molybdenum rhenium sulfide (Mo3ReS8) (P-6m2), biaxially strained by +1.5% in the (0001) plane by PBE+D3(BJ) → lattice constant a 3.194 Å, lattice constant c 23.87 Å, density 5.750 g/cm³, mean distance to the nearest neighbour 2.405 Å, shortest distance from Mo to its first shell of neighbours 2.410 Å, longest distance from Mo to its first shell of neighbours 2.411 Å
gallium yttrium nitride (GaY4N5) (R3m) by GGA-PBE → density 4.800 g/cm³, mean distance to the nearest neighbour 2.186 Å, lattice constant a 3.647 Å, lattice constant c 44.62 Å, mean distance from the Y site to its 4 nearest neighbours 2.260 Å
Hf2Si3N5 (I4/mmm) by PET-OMat-S (machine-learned potential) → formation energy -0.60 eV per atom
molybdenum ruthenium nitride (MoRuN2) (Cmc21), biaxially strained by +2% in the (001) plane by GGA-PBEsol → density of states within about 0.4 eV of the Fermi level 0.648 states/eV per atom
zinc gallium oxide (Zn3Ga2O6) (R3m), biaxially strained by +1% in the (0001) plane by GGA-PBE → energy relative to the unstrained cell 1.829 meV/atom, mean in-plane stress, positive in tension 2.689 GPa
barium strontium tin oxide (Ba2SrSn3O9) (P4/mmm) by r²SCAN (remark: doubtful: it includes the strain energy of another functional's geometry) → formation energy -2.46 eV per atom
WSe2, sheet by GGA-PBEsol → calculated smallest direct gap 1.541 eV
SnSi2Ge3 (Cc) by GW (G0W0@PBE) → calculated band gap 0.76 eV
RhCo (P-6m2), +2.4% biaxial strain in the (10-10) plane, other dimensions held by SevenNet-l3i5 (machine-learned potential) (remark: without LO-TO splitting) → highest zone-center phonon 278 cm⁻¹
tantalum niobium nitride (TaNb3N4) (Imm2) by GGA-PBEsol → formation energy -1.38 eV per atom
Sc-Ag-Cu compound Sc2AgCu (P4mm) by GGA-PBEsol → formation energy -0.15 eV per atom
indium(II) sulfide (InS) (Fm-3m) by MACE-MPA-0 (machine-learned potential) → bulk modulus 53 GPa
K5AgS3 (P-62m), on the lattice of K5AgSe3 by GGA-PBEsol (remark: without LO-TO splitting) → highest zone-center phonon 237 cm⁻¹
PbAs2O6 (P-31m), at 10 GPa by GGA-PBE → volume 12.3 Å³ per atom
Sc-Ta compound ScTa (P-3m1) by r²SCAN → density 9.097 g/cm³, mean distance to the nearest neighbour 3.013 Å, lattice constant a 3.054 Å, lattice constant c 10.21 Å, mean distance from the Sc site to its 12 nearest neighbours 3.118 Å
K3TeF (Pm-3m), biaxially strained by +1.2% in the (001) plane by GGA-PBE → hole mass (harmonic mean over directions) 0.680 m_e